{"compound": "wurtzite aluminum nitride", "system": "phosphorus replacing aluminum (P(Al)), spin magnetic moments of 1 and 0 μB in charge states -1 and -2, respectively", "method": "HISS", "remark": "one charge is never the lowest (negative U)", "offset ΔQ of the potential energy curve minima for charge states -1 and -2 [amu^½ Å]": 1.50, "largest single-atom relaxation between charge states -1 and -2 [Å]": 0.21}
{"compound": "sapphire (alumina)", "system": "sodium replacing aluminum (Na(Al)), spin magnetic moments of 3 and 2 μB in charge states +1 and 0, respectively", "method": "DD-r2SCAN", "remark": "the spin is unsure", "offset ΔQ of the potential energy curve minima for charge states +1 and 0 [amu^½ Å]": 1.54, "largest single-atom relaxation between charge states +1 and 0 [Å]": 0.15}
{"compound": "zincblende Si0.5Ge0.5", "space_group": "F-43m", "system": "vacancy–antimony defect pair (V(Si)–Sb(Si)), ordered-alloy cell, N↑ − N↓ equivalent to 1 μB with defect charge 0 and 2 μB with defect charge -1", "method": "DD-r2SCAN", "remark": "the same atoms are lower as another defect; the spin is unsure", "offset ΔQ of the potential energy curve minima for charge states 0 and -1 [amu^½ Å]": 2.48, "largest single-atom relaxation between charge states 0 and -1 [Å]": 0.13}
{"compound": "α-quartz silica", "system": "hydrogen–sulfur defect pair (H(i)–S(O)), spin-polarized, total moment 1 μB at charge state +2 and 0 μB at charge state +1, not the lowest-energy structure but a metastable one at charge state +1", "method": "HSE06", "remark": "the same atoms are lower as another defect; the pair isn't bound at some charges", "offset ΔQ of the potential energy curve minima for charge states +2 and +1 [amu^½ Å]": 2.84, "largest single-atom relaxation between charge states +2 and +1 [Å]": 0.21}
{"compound": "4H-SiC", "space_group": "P63mc", "system": "C on Si's site next to a vacancy of Si, on the hexagonal site of Si and the quasi-cubic site of Si, net spin 0 μB at charge 0 and 1 μB at charge -1, in a metastable form at charge -1", "method": "r2SCAN", "remark": "the spin is unsure; may be a broken-symmetry spin state", "offset ΔQ of the potential energy curve minima for charge states 0 and -1 [amu^½ Å]": 0.72, "largest single-atom relaxation between charge states 0 and -1 [Å]": 0.10}
{"compound": "HfO2", "space_group": "Pca21", "system": "W on Hf's site, net spin 1 μB at charge -5 and 0 μB at charge -6", "method": "HISS", "remark": "one charge is never the lowest (negative U); the same atoms are lower as another defect; an unsure charge correction", "offset ΔQ of the potential energy curve minima for charge states -5 and -6 [amu^½ Å]": 7.16, "largest single-atom relaxation between charge states -5 and -6 [Å]": 0.42}